Computed values

crystal & system & functional & Bader charge of Zr [e] & Hirshfeld moment of Zr [μB] & net spin moment [μB] & shortest Zr-S distance [Å] & shortest Zr-W distance [Å] \\
\hline
Zr single atom on a free-standing 1H-WS$_{2}$ monolayer with a single O-for-S substitution in the top S layer & adsorbed state for incidence from below & r2SCAN+rVV10 & 1.10 & 2.10 & 4 & 2.48 & 3.20 \\